1. the aqueous half-reaction [Ni(HO2)(H2O2)(O2)(H2O)3] + e⁻ ⇌ [Ni(HO2)3(H2O)3]⁻, ligand, in any protonation state: peroxide: PBE0-D3(BJ)/SMD//B3LYP-D4 with 12 explicit outer waters (remark: the method's mean absolute error on like measurements is 0.19 V; a ligand is largely a radical, so the oxidation state is only formal) standard-state reduction potential referenced to SHE 0.53 V
2. cathodic half-reaction [VF₅(OH)]⁻ + H⁺ + e⁻ → [VF₅(H₂O)]⁻ in aqueous medium: PBE0-D3(BJ)/SMD//B3LYP-D4 with no outer waters (remark: the same calculation in ωB97M-V/SMD missed its lab check; the method's mean absolute error on like measurements is 0.38 V) standard-state reduction potential referenced to SHE 1.84 V
3. the aqueous half-reaction [CeF2(H2O)6]²⁺ + e⁻ ⇌ [CeF2(H2O)6]⁺: PBE0-D3(BJ)/SMD//B3LYP-D4 with 12 explicit outer waters (remark: the method's mean absolute error on like measurements is 0.19 V) standard-state reduction potential referenced to SHE 1.72 V
4. cathodic half-reaction [TiOCl₂(OH)(H₂O)₂]⁻ + H⁺ + e⁻ → [TiCl₂(OH)₂(H₂O)₂]⁻ in aqueous medium: LC-ωPBE-D3(BJ)/SMD//B3LYP-D4 with no outer waters (remark: the same calculation in ωB97M-V/SMD missed its lab check; the method's mean absolute error on like measurements is 0.44 V) standard-state reduction potential referenced to SHE -0.05 V